Computed values

Compound & Space group & Functional & Remark & Total magnetic moment per atom [Bohr magnetons per atom] \\
\hline
trigonal Ta$_{2}$In$_{2}$Sc$_{2}$N$_{3}$ & P$\bar{3}$m1 & r2SCAN meta-GGA & - & 0.0 \\
monoclinic V$_{4}$CsO$_{10}$ & C2/m & r2SCAN meta-GGA & the magnetic order is undecided & 0.0 \\
rhombohedral BiNa$_{2}$SbO$_{6}$ & R3 & HSE06 hybrid DFT & - & 0.0 \\
Mg2Ir2Zn & I4/mmm & r2SCAN meta-GGA & - & 0.0 \\